DFT results

Formula & Symmetry & Case & Method & Remark & Result \\
\hline
ThNi$_{2}$In$_{2}$ & C2/m & - & r2SCAN & - & shear modulus 28 GPa; Young's modulus 78 GPa \\
CdAl$_{4}$As$_{4}$S & R3m & - & diffusion Monte Carlo on cohesion (with LDA's fixed nodes) & - & cohesive energy by diffusion Monte Carlo 3.70 eV per atom \\
Pr$_{2}$Fe$_{2}$Si$_{2}$C & C2/m & - & r2SCAN & 4f moments left out & net moment 0.00 μB per atom \\
CaZrGeO5 & P-1 & - & HSE06 & - & calculated band gap 5.69 eV \\
TmMn6Sn6 & P6/mmm & - & PBEsol+DMFT at 600 K with a fixed double counting & 4f levels left out; 4f moments left out & magnetic ions' share of the states at the poorer edge of the gap by DMFT, taken as 0 if there is no gap or a wide band sets it 0.00 %; mean lasting moment of the Mn atoms by DMFT 3.05 μB \\
K$_{3}$MoF$_{6}$ & Fm$\bar{3}$m & - & r2SCAN+U & - & energy of formation -2.95 eV per atom \\
Ti$_{2}$SnO$_{6}$ & Pbcn & light: sun, lifetime: 1, gap: HSE06, bands: semilocal & AMSET (on r2SCAN+U's bands) & - & mobility of electrons in the cell 18.3 cm²/(V s); mobility of holes in the cell 13.9 cm²/(V s) \\
kröhnkite-type Na$_{2}$Cd(SO$_{4}$)$_{2}$·2H$_{2}$O(010) surface & - & - & r2SCAN+rVV10 & - & ionization potential 6.99 eV \\